Computed values

phonons at Γ and the response to a field (r2SCAN+rVV10) predicts that AlGeTe3 (space group P-31m) has a static relative permittivity supplied to AMSET of 14.1 and an effective polar-mode energy Epo of 30 meV. phonons at Γ and the response to a field (r2SCAN) predicts that ScIn3S6 (space group I41/amd) (temperature: 900, bands: hse06, carriers: holes, doping: 19) has a static relative permittivity supplied to AMSET of 13.2 and an effective polar-mode energy Epo of 37 meV. phonons at Γ and the response to a field (r2SCAN+rVV10) predicts that Sn2SiSe6 (space group C2/c) has a static relative permittivity supplied to AMSET of 10.3 and an effective polar-mode energy Epo of 18 meV. phonons at Γ and the response to a field (r2SCAN) predicts that Mg3HgO4 (space group Pmn21) has a static relative permittivity supplied to AMSET of 8.4 and an effective polar-mode energy Epo of 59 meV.